Calculations on benzaldehyde adsorbed on bare W(110) (1.13 nm² cell, gas at 10 Pa) with transition-state theory on optB88-vdW//r2SCAN+rVV10 (remark: not checked against measurements) yield a common logarithm of the fraction of sites occupied by the intact molecule at equilibrium at 250 °C, disregarding reactions of 0.0.
Calculations on RuO4 adsorbed on a full inhibitor layer of bis(dimethylamino)dimethylsilane (bound by SiMe2(NMe2)2 → SiC6H17N2* + ½ H2; 1.9 per nm²) on clean (0001) facet of Ru (1.57 nm² cell, gas at 10 Pa) with transition-state theory on r2SCAN+rVV10 (remark: not checked against measurements; the adsorbed precursor is ionized, so this holds only at about one per cell; with estimated vibrations) yield a common logarithm of the fraction of sites occupied by the intact molecule at equilibrium at 250 °C, disregarding reactions of 0.0.